otherwise H-covered Si(111), band of the Si-H stretch of SiH bonded to three Si (2 modes per cell) beside the reacting site before the step B2H6(g) → BH3* + BH3(g) (at two neighbouring top atoms (bare Si and bare Si)), 1.2 nm² cell by GGA-PBEsol → average interatomic distance in the bonds that stretch 1.508 Å
NH₂/NH-terminated β-Si₃N₄(0001) (6.0 NH₂ nm⁻², 6.0 NH nm⁻²), band of the antisymmetric Si-N stretch of NH bonded to two Si (one mode per cell) at the reacting site before the step Ru(chd)(CO)3 → Ru(chd)(CO)2* + CO (chd = 1,3-cyclohexadiene), A_cell = 1.5 nm² by GGA-PBEsol → average interatomic distance in the bonds that stretch 1.718 Å
alpha-cristobalite SiO₂ (101) surface carrying 4.9 × 10¹⁴ single silanols/cm², band of the B-O stretch of O bonded to B and Si (one mode per cell) at the reacting site after the step O-H* + BCl3 → O-BCl2* + HCl, A_cell = 1.6 nm² by r²SCAN+rVV10 (remark: the product may have lower forms) → average interatomic distance in the bonds that stretch 1.333 Å, longitudinal Cartesian force constant between the bonded atoms 34.8 eV/Å²
hydroxyl-terminated monoclinic HfO₂(-111) with 2.3 terminal and 2.3 bridged OH per nm², band of the Si-O stretch of O bonded to Hf and Si (one mode per cell) at the reacting site after the step O-H* + SiH3(NSi2H6) → O-SiH3* + disilazane, A_cell = 1.3 nm² by rev-vdW-DF2 (remark: the product may have lower forms) → average interatomic distance in the bonds that stretch 1.655 Å
Rh(111) (clean), band of the symmetric Rh-C stretch of CH3 bonded to three Rh (one mode per cell) at the reacting site after the step InMe3 → InMe2* + Me*, A_cell = 1.0 nm² by rev-vdW-DF2 (remark: the product may have lower forms) → average interatomic distance in the bonds that stretch 2.260 Å
bare Ir(111), band of the antisymmetric C-H stretch of CH3 bonded to Si (6 modes per cell) at the reacting site before the step Cl* + SiMe3* → SiMe3Cl (earlier: SiMe3Cl dissociates at its bond to Cl), 1.0 nm² cell by rev-vdW-DF2 → average interatomic distance in the bonds that stretch 1.105 Å
uncovered amorphous InGaZnO₄, band of the symmetric C-H stretch of CH3 bonded to Ga (one mode per cell) at the reacting site before the step AlMe2* → AlMe* + Me* (earlier: AlMe3 monomer dissociates at its bond to Me), A_cell = 1.2 nm² by r²SCAN+rVV10 (remark: one small patch, and a learned potential made the glass) → average interatomic distance in the bonds that stretch 1.092 Å, longitudinal Cartesian force constant between the bonded atoms 30.7 eV/Å²
TiN(111) with a full layer of NH in place of the next N layer, band of the antisymmetric Mo-O stretch of O bonded to Mo (one mode per cell) at the reacting site after the step N-H* + MoO2Cl2 → N-MoO2Cl* + HCl, A_cell = 0.9 nm² by rev-vdW-DF2 (remark: an idealized termination; the product may have lower forms) → average interatomic distance in the bonds that stretch 1.723 Å
hydroxylated α-Al₂O₃(0001) (15.3 bridging OH/nm²), band of the O-H stretch of hydrogen-bonded OH bonded to two Al (the lower in wavenumber of 2 such; 2 modes per cell) at the reacting site before the step O-SiMe3* + TiCl4 → O-TiCl3* + SiMe3Cl (earlier: SiMe3(NMe2) binds at O-H and loses NMe2 as HNMe2), A_cell = 1.4 nm² by r²SCAN+rVV10 → average interatomic distance in the bonds that stretch 0.973 Å, longitudinal Cartesian force constant between the bonded atoms 43.9 eV/Å², H···O hydrogen-bond length 2.08 Å
AlN(10-10), with one OH on each top Al and one H on each top N, band of the antisymmetric Hf-N stretch of N bonded to two C and Hf (mixed with the rock of CH3 bonded to N; skeletal bend at N bonded to two C and Hf; 2 modes per cell) at the reacting site after the step O-H* + Hf(NMe2)4 → O-Hf(NMe2)3* + HNMe2, 0.9 nm² cell by GGA-PBEsol (remark: the product may have lower forms) → average interatomic distance in the bonds that stretch 2.068 Å
Ru(0001) (clean), band of the antisymmetric N-C stretch of CH3 bonded to N (mixed with the rock of CH3 bonded to N; the 3rd highest in wavenumber of 3 such; 2 modes per cell) at the reacting site after the step Ti(NMe2)4 → Ti(NMe2)3* + NMe2*, A_cell = 1.0 nm² by r²SCAN+rVV10 (remark: the product may have lower forms) → average interatomic distance in the bonds that stretch 1.463 Å, longitudinal Cartesian force constant between the bonded atoms 18.2 eV/Å², assigned motion's contribution to the vibrational band 47 %
Mo(110) (clean), band of the antisymmetric C-H stretch of CH3 bonded to Al and Mo (one mode per cell) at the reacting site after the step AlMe3 → AlMe2* + Me*, A_cell = 1.1 nm² by r²SCAN+rVV10 (remark: the product may have lower forms) → average interatomic distance in the bonds that stretch 1.095 Å, longitudinal Cartesian force constant between the bonded atoms 30.0 eV/Å²
fluorinated monoclinic ZrO2(-111), with 18.0 F per nm², band of the antisymmetric Zr-F stretch of F bonded to three Zr (mixed with the Zr-F stretch of F bonded to two Zr; one mode per cell), A_cell = 1.3 nm² by GGA-PBEsol → average interatomic distance in the bonds that stretch 2.080 Å
GaN(10-10) with NH₂ and H coadsorbed one per site on all first-layer Ga and N atoms respectively, band of the Ga-N stretch of NH bonded to Ga and Hf (mixed with the Ga-N stretch of NH2 bonded to Ga and Hf; one mode per cell) at the reacting site after the step N-H* + HfCl4 → N-HfCl3* + HCl, A_cell = 1.0 nm² by GGA-PBEsol (remark: the product may have lower forms) → average interatomic distance in the bonds that stretch 1.895 Å
adsorbate-free Si₀.₂₅Ge₀.₇₅(001)-2×1, band of the Si-H stretch of SiH bonded to two Ge and Si (one mode per cell) at the reacting site after the step PH3(g) → PH2* + H* (at the two atoms of one dimer (bare Si and bare Si)), A_cell = 2.5 nm² by GGA-PBEsol (remark: the product may have lower forms) → average interatomic distance in the bonds that stretch 1.507 Å
Si₀.₅Ge₀.₅(100) with each dimer bearing OH at its Si end and H at its Ge end, on alternating sides from dimer to dimer along the row, band of the O-H stretch of OH bonded to Si (3 modes per cell) at the reacting site before the step O-H* + SiMe3(NMe2) → O-SiMe3* + HNMe2, A_cell = 1.2 nm² by rev-vdW-DF2 (remark: one random arrangement of the alloy) → average interatomic distance in the bonds that stretch 0.973 Å